First-principles data

A C atom (bonded to 2 H, N and C; one of 4 alike) of intact adsorbed Hf(NEtMe)4 on hydroxylated monoclinic HfO2(-111) surface (2.3 terminal OH/nm², 2.3 bridging OH/nm²) (at a coverage of 0.76/nm²) was studied in r²SCAN ΔSCF on r²SCAN+rVV10 geometries (remark: its lab check passed, but had no case like this), where its EB(C 1s) (adsorbate-free surface E_vac = 0, calibrated to one experimental line) equals 290.23 eV.
the gas-phase dissociative electron attachment e⁻ + H2NCH2CH2NH2 → CH2NH2⁻ + CH2NH2 (parent molecule: ethylenediamine) was studied in PBE0-D3(BJ)//ωB97X-D3(BJ) (remark: not checked against measurements), where its reaction threshold energy from thermochemistry at 0 K equals 3.73 eV.